DFT results

Within r2SCAN+rVV10, C7H19CoN12 (P-1, No. 2) is found to have a closest N–H contact distance of 1.02 Å, a closest C–H contact distance of 1.09 Å, a first-neighbor distance r(N–N) of 1.15 Å, a closest C–N contact distance of 1.47 Å and a closest Co–N contact distance of 1.94 Å.
LaGdPI2 (P3m1) was studied in r2SCAN+rVV10, where its closest Gd–P contact distance equals 2.84 Å, its closest La–P contact distance equals 2.95 Å, its closest Gd–I contact distance equals 3.16 Å and its closest La–I contact distance equals 3.27 Å.
ScHf5N6 (C2/m, No. 12) was studied in r2SCAN, where its closest Hf–N contact distance equals 2.25 Å and its closest Sc–N contact distance equals 2.25 Å.
ScPt3Si2 (C2/m, No. 12) was studied in r2SCAN, where its closest Pt–Si contact distance equals 2.30 Å, its closest Sc–Pt contact distance equals 2.87 Å and its closest Sc–Si contact distance equals 2.92 Å.
Co2CuGe (I4/mmm) was studied in r2SCAN, where its closest Co–Cu contact distance equals 2.46 Å and its closest Co–Ge contact distance equals 2.46 Å.
Within r2SCAN+U, MnGaIrO6 (C2/c, No. 15) is found to have a closest Ir–O contact distance of 1.89 Å, a closest Ga–O contact distance of 1.95 Å and a closest Mn–O contact distance of 1.95 Å.
Within r2SCAN+U, Ca3Ti5O12 (C2/c, No. 15) is found to have a closest Ti–O contact distance of 1.81 Å and a closest Ca–O contact distance of 2.41 Å.
Within r2SCAN+rVV10, Sr3Bi2Se6 (R-3m, No. 166) is found to have a closest Bi–Se contact distance of 2.88 Å and a closest Sr–Se contact distance of 3.08 Å.
MoP4O12 (C2/c) was studied in r2SCAN+U, where its closest P–O contact distance equals 1.44 Å and its closest Mo–O contact distance equals 1.98 Å.
Within r2SCAN, LiEuB3S6 (Cc, No. 9) is found to have a closest B–S contact distance of 1.77 Å, a closest Li–S contact distance of 2.49 Å and a closest Eu–S contact distance of 2.98 Å.
CsC2O2 (C2/m, No. 12) was studied in r2SCAN, where its closest C–O contact distance equals 1.25 Å and its closest Cs–O contact distance equals 3.05 Å.
Within r2SCAN, Ti6O11(OH)2 (C2/m) is found to have a closest O–H contact distance of 0.97 Å and a closest Ti–O contact distance of 1.75 Å.
Ho3YIn4Te8 (R-3m, No. 166) was studied in r2SCAN+rVV10, where its closest Ho–Te contact distance equals 3.07 Å, its closest Y–Te contact distance equals 3.08 Å and its closest In–Te contact distance equals 3.36 Å.
Ta2V3Mn (P63/mmc) was studied in r2SCAN, where its closest V–Mn contact distance equals 2.45 Å and its closest Ta–V contact distance equals 2.83 Å.
YIr2In5 (Immm, No. 71) was studied in r2SCAN, where its closest Ir–In contact distance equals 2.70 Å and its closest Y–Ir contact distance equals 3.11 Å.
Within r2SCAN, Pd5SnTe (P4/mmm) is found to have a closest Pd–Te contact distance of 2.69 Å, a first-neighbor distance r(Pd–Pd) of 2.80 Å and a closest Pd–Sn contact distance of 2.80 Å.
La5Fe3Al2 (I213, No. 199) was studied in r2SCAN, where its closest Fe–Al contact distance equals 2.59 Å and its closest La–Fe contact distance equals 2.78 Å.
K2MgSnPo4 (I-42m, No. 121) was studied in r2SCAN+rVV10, where its closest Sn–Po contact distance equals 2.88 Å, its closest Mg–Po contact distance equals 2.93 Å and its first-neighbor distance r(K–K) equals 3.70 Å.
Within r2SCAN+rVV10, C8H14I2N2 (Cmce, No. 64) is found to have a closest H–N contact distance of 1.05 Å, a closest C–H contact distance of 1.09 Å, a closest C–N contact distance of 1.34 Å and a closest H–I contact distance of 2.37 Å.
SrCe5P6 (C2/m) was studied in r2SCAN+rVV10, where its closest Ce–P contact distance equals 2.87 Å and its closest Sr–P contact distance equals 3.06 Å.
Hf3Mn2Pd (P4/mmm, No. 123) was studied in r2SCAN, where its closest Hf–Mn contact distance equals 2.67 Å and its closest Hf–Pd contact distance equals 2.86 Å.
Within r2SCAN, NbCoZn2 (F-43m, No. 216) is found to have a closest Co–Zn contact distance of 2.61 Å, a closest Nb–Co contact distance of 2.61 Å and a closest Nb–Zn contact distance of 2.61 Å.
Within r2SCAN+rVV10, C16H10BrFO (P-1, No. 2) is found to have a closest C–H contact distance of 1.08 Å, a closest C–O contact distance of 1.23 Å, a closest C–F contact distance of 1.35 Å, a first-neighbor distance r(C–C) of 1.36 Å and a closest C–Br contact distance of 1.90 Å.
LaFe2Ga (Pmma, No. 51) was studied in r2SCAN, where its first-neighbor distance r(Fe–Fe) equals 2.46 Å, its closest Fe–Ga contact distance equals 2.54 Å and its closest La–Fe contact distance equals 2.98 Å.
La2Ge3 (P-1, No. 2) was studied in r2SCAN, where its first-neighbor distance r(Ge–Ge) equals 2.52 Å and its closest La–Ge contact distance equals 3.02 Å.
Na3ThPu2Se6 (C2/m) was studied in r2SCAN+rVV10, where its closest Th–Se contact distance equals 2.92 Å, its closest Pu–Se contact distance equals 2.96 Å and its closest Na–Se contact distance equals 3.01 Å.
La4Au2O9 (Pbcn) was studied in r2SCAN, where its closest Au–O contact distance equals 1.98 Å and its closest La–O contact distance equals 2.40 Å.
Within r2SCAN+rVV10, Ca2IrSi (R3m) is found to have a closest Ir–Si contact distance of 2.35 Å, a closest Ca–Ir contact distance of 3.08 Å and a closest Ca–Si contact distance of 3.08 Å.
CaZnFe(AsO4)2(O2) (P-1) was studied in r2SCAN+U, where its first-neighbor distance r(O–O) equals 1.31 Å, its closest As–O contact distance equals 1.64 Å, its closest Fe–O contact distance equals 1.97 Å, its closest Zn–O contact distance equals 1.97 Å and its closest Ca–O contact distance equals 2.27 Å.
AcCuIO6 (C2, No. 5) was studied in r2SCAN, where its closest I–O contact distance equals 1.87 Å, its closest Cu–O contact distance equals 1.94 Å and its closest Ac–O contact distance equals 2.51 Å.
Fe2VSe4 (C2/m, No. 12) was studied in r2SCAN+rVV10, where its closest Fe–Se contact distance equals 2.45 Å and its closest V–Se contact distance equals 2.57 Å.
Within r2SCAN, YSc2Cu2 (Cmcm, No. 63) is found to have a closest Sc–Cu contact distance of 2.71 Å and a closest Y–Cu contact distance of 2.94 Å.